DFT results

PBEsol+D3(BJ) run on MgCd2S2Se (I4mm) (remark: doubtful: the gap is so narrow that the bands may be crossed or inverted) finished: calculated Eg^dir = 1.332 eV
GGA-PBEsol run on Mg4TiSnO8 (P-1) finished: effective mass of electrons = 0.88 m0
HSE03 run on NbMo3 (Immm) finished: atomic volume = 15.9 Å³/atom
MN12-SX run on C4H8N2O4 (C2/m), at 4 GPa finished: calculated Eg^dir = 4.713 eV
GGA-PBEsol run on LiZr2Mo (P4/mmm) (remark: doubtful: it relaxed to a cell whose proportions differ from the given one's by over 8%) finished: atomic volume = 18.7 Å³/atom
GGA-PBEsol run on HoMn2 (Fd-3m) (remark: doubtful) finished: magnetic moment per atom = 1.04 μ_B/atom; vs measured: HoMn2 (C15 cubic Laves, Fd-3m): saturation moment per atom 2.15 μB (4 K, net of Ho and Mn sublattices, neutron profile refinement)
PBEsol+D3(BJ) run on CsInSnF6 (P312) (remark: doubtful: it relaxed to a cell whose proportions differ from the given one's by over 8%) finished: atomic volume = 20.3 Å³/atom
HSE run on VCrO2 (R-3m), parallel spin alignment finished: calculated Eg = 0.00 eV
GGA-PBEsol run on Pt3PdNi4 (P4mm) finished: unit-cell parameter a = 2.680 Å, cell length c = 14.22 Å, mass density = 15.07 g/cm3, avg. NN distance rNN = 2.551 Å
MS-PBEl run on Ni2Cu4Al9 (P-3m1), at 5 GPa finished: density of states N(E) averaged over approximately EF ± 0.4 eV = 0.226 states/eV per atom
BEEF-vdW run on TaRh2Al (P4/mmm) finished: atomic volume = 14.8 Å³/atom
GGA-PBEsol run on Sc2In2Al3N7 (Cm) finished: formation energy = -1.01 eV atom⁻¹
PET-OMat-S (machine-learned potential) run on IrNi3Ge2 (P3m1) finished: formation energy = -0.20 eV atom⁻¹
revTPSS run on InN (remark: doubtful: it includes the strain energy of another functional's geometry) finished: energy difference ΔE with respect to the R3m phase = -7.62 meV/atom
GGA-PBEsol run on MgNiC2 (P4/nmm) finished: K0 = 152 GPa
GGA-PBEsol run on Heusler Co2MnGa (Fm-3m) finished: atomic volume = 11.3 Å³/atom